scalar-relativistic ωB97M-V predicts that the chromium–yttrium neutral-atom pair in isolation (vs. E$_{cm}$, classical scattering on the repulsive part of V(r), lowest state found) (remark: not checked against measurements) has a momentum-transfer cross section (at 100 eV) of 3.76 Å², a momentum-transfer cross section (at 300 eV) of 2.39 Å², a momentum-transfer cross section (at 1000 eV) of 1.32 Å² and a momentum-transfer cross section (at 3000 eV) of 0.662 Å².
scalar-relativistic CCSD(T) predicts that the isolated neutral Co–Co diatomic system (vs. E$_{cm}$, classical scattering on the repulsive part of V(r), lowest state found) (remark: not checked against measurements) has a momentum-transfer cross section (at 100 eV) of 3.05 Å², a momentum-transfer cross section (at 300 eV) of 1.91 Å², a momentum-transfer cross section (at 1000 eV) of 1.04 Å² and a momentum-transfer cross section (at 3000 eV) of 0.558 Å².